Q: What does r2SCAN give for La3Au2Ag3 in P31m, No. 157?
A: The density of states N(E) averaged over approximately E_F ± 0.4 eV is 0.729 states/eV per atom.

Task: estimate the HSE06 result for Cu substituting for Ni in MgNiAu6 in P4/mmm (1 in 4).
Answer: density of states N(E) averaged over approximately E_F ± 0.4 eV 0.289 states/eV per atom

Q: What does rVV10 give for a neutral missing molybdenum atom (v_{Mo}) (site 1 of 2) in TaMo2ReSe8 in Pmm2, No. 25 (simulation box of 24 atoms) (remark: doubtful)?
A: The M_tot per cell is 0.000 Bohr magnetons.

Q: What does r2SCAN give for a neutral Ta-on-Nb antisite in TaNbC in P3m1 (27-atom cell)?
A: The mean outward relaxation of the nearest neighbours around the defect is -0.009 Å and the maximum host-atom displacement Δr_max is 0.009 Å.

Task: estimate the PBEsol result for a neutral Ni-on-Pt antisite (next to 4 Fe, 4 Ni and 4 Pt) in Fe2Pt3Ni3 in F222 (32-atom cell) (remark: doubtful: it relaxed to a cell whose proportions differ from the given one's by over 8%).
Answer: density of states N(E) averaged over approximately E_F ± 0.4 eV 0.947 states/eV per atom, spin polarisation of the electronic states near the Fermi level -54.29 %, M_tot per cell 38.12 Bohr magnetons and maximum site-projected spin moment 3.097 Bohr magnetons

Task: estimate the r2SCAN result for CsRbLi2SiO4 in P-1, No. 2.
Answer: E_mix (ref. Rb2Li2SiO4 and Cs2Li2SiO4, both P-1) -4.038 meV per atom

Task: estimate the PBEsol result for the (11-20) surface of PrAlH6 in R-3m (12.6 Å film).
Answer: net spin moment 0.2 μB/atom

Task: estimate the HSE06 result for KNaPuCl6 in Cm, No. 8 (remark: doubtful: it includes the strain energy of another functional's geometry).
Answer: E_mix (ref. K2PuCl6 and Na2PuCl6, both C2/m) 10.85 meV per atom

Task: estimate the PBEsol result for the (10-10) facet of SrThCl6 in R-3, No. 148 (d_slab = 5.9 Å).
Answer: ionization potential (IP) 7.5 eV

Q: What does r2SCAN give for oxygen-site arsenic (As_{O}) (next to 1 Fe) in K2NaFeO3 in Cmme, No. 67 (substituted fraction x = 1/12)?
A: The M_tot per cell is 1 Bohr magnetons and the maximum site-projected spin moment is 3.692 Bohr magnetons.

Task: estimate the PET-OMat-S (machine-learned potential) result for Ba2SrIn in I-4 (remark: without LO-TO splitting).
Answer: highest optical phonon frequency at Γ 93 cm⁻¹

Q: What does HSE06 give for the (010) facet of Ti2TaAl3 in Cmmm, No. 65 (d_slab = 17.8 Å)?
A: The density of states N(E) averaged over approximately E_F ± 0.2 eV is 0.463 states/eV per atom.

Q: What does r2SCAN give for the (100) facet of YAg2GaAl in P4/nmm, No. 129 (d_slab = 4.1 Å)?
A: The density of states N(E) averaged over approximately E_F ± 0.2 eV is 0.758 states/eV per atom.

Task: estimate the mBEEF result for the (001) facet of Te (tellurium) in Pm-3m, No. 221 (d_slab = 9.7 Å) (remark: doubtful).
Answer: density of states N(E) averaged over approximately E_F ± 0.2 eV 0.679 states/eV per atom

Q: What does r²SCAN+SOC give for Hf2VC3 in I4/mmm (remark: doubtful: it includes the strain energy of another functional's geometry)?
A: The E_form is -0.8 eV/atom.

Task: estimate the r²SCAN+rVV10 result for a neutral O interstitial in Mo4S3Se2Te3 in Pm (24-atom cell).
Answer: maximum host-atom displacement Δr_max 0.617 Å

Task: estimate the r²SCAN50 result for sulfur-site tellurium (Te_{S}) in CdIn2S2Se2 in C2, No. 5 (substituted fraction x = 1/10).
Answer: theoretical largest spacing between adjacent energy levels near the Fermi level 4.424 eV and theoretical energy separation between the highest filled and lowest empty states 4.424 eV
Measurements on undoped CdIn2S2Se2 (phase not stated) find a band gap of 1.95 eV (298 K).

Q: What does r²SCAN+SOC give for Ti3TaMo8 in Immm (remark: doubtful: it includes the strain energy of another functional's geometry)?
A: The E_form is -0.2 eV/atom.

Task: estimate the r²SCAN+SOC result for neutral antisite antimony on the platinum sublattice (Sb_{Pt}) (6-fold site) in CaPt7Sb2P2 in I4/mmm, No. 139 (24-atom cell, chemical potentials of the pure elements) (remark: doubtful: it includes the strain energy of another functional's geometry).
Answer: E_f 2.1 eV

Task: estimate the r²SCAN+D3(BJ) result for a neutral hydrogen interstitial (H_{i}) in Ba6S5Te in C2/m, No. 12 (36-atom cell, chemical potentials of the pure elements).
Answer: E_f 1.6 eV

Q: What does r2SCAN give for Hf4Ni4Bi3Sb in Fmm2, No. 42 (remark: doubtful: the average over energy may be far from the value at the Fermi level itself, and can even change the other way)?
A: The density of states N(E) averaged over approximately E_F ± 0.4 eV is 0.544 states/eV per atom.

Task: estimate the vdW-DF2 result for Ca2Au3InAl2Ga2 in I2_12_12_1, No. 24 (remark: doubtful: it includes the strain energy of another functional's geometry).
Answer: E_form -0.5 eV/atom

Task: estimate the PBEsol result for MnGaSi in I4/mmm, No. 139.
Answer: V/N 13 Å³/atom

Task: estimate the r2SCAN result for VAl12 in Im-3, No. 204.
Answer: density of states N(E) averaged over approximately E_F ± 0.4 eV 0.492 states/eV per atom

Task: estimate the MS-PBEl result for the (110) facet of TaNbCrRu in P4mm, No. 99 (d_slab = 8.7 Å).
Answer: theoretical electronic band gap 0.0 eV

Task: estimate the r2SCAN result for the (110) facet of YPdNiIn in F-43m, No. 216 (d_slab = 4.6 Å).
Answer: density of states N(E) averaged over approximately E_F ± 0.2 eV 0.502 states/eV per atom

Task: estimate the AM05 result for tantalum-site rhenium (Re_{Ta}) in TaCo2Al in Fm-3m, No. 225 (substituted fraction x = 1/8).
Answer: density of states N(E) averaged over approximately E_F ± 0.4 eV 0.720 states/eV per atom, spin polarisation of the electronic states near the Fermi level -15.75 %, M_tot per cell 15.32 Bohr magnetons and maximum site-projected spin moment 0.993 Bohr magnetons

Task: estimate the HSE06 result for carbon-site phosphorus (P_{C}) in TiSiC2 in P-4m2, No. 115 (x_P = 6.25%) (remark: doubtful).
Answer: M_tot per cell 0.000 Bohr magnetons and maximum site-projected spin moment 0.000 Bohr magnetons

Q: What does r2SCAN give for Bi substituting for Pd in PdSnF6 in P-31c (1 in 6)?
A: The density of states N(E) averaged over approximately E_F ± 0.4 eV is 0.481 states/eV per atom.

Q: What does r2SCAN give for Al substituting for Si in La2RhSi3 in P6/mmm (1 in 12)?
A: The density of states N(E) averaged over approximately E_F ± 0.4 eV is 0.465 states/eV per atom.

Task: estimate the PBEsol result for germanium-site gallium (Ga_{Ge}) in LuCo2Ge2 in I4/mmm, No. 139 (substituted fraction x = 1/10).
Answer: density of states N(E) averaged over approximately E_F ± 0.4 eV 0.627 states/eV per atom

Q: What does r2SCAN give for a (10-10) film of GdPdAl (thickness ~12 Å, Sc replacing the outermost Gd atoms)?
A: The density of states N(E) averaged over approximately E_F ± 0.2 eV is 0.631 states/eV per atom, the spin polarisation of the electronic states near the Fermi level is 15.43 % and the maximum site-projected spin moment is 7.152 Bohr magnetons.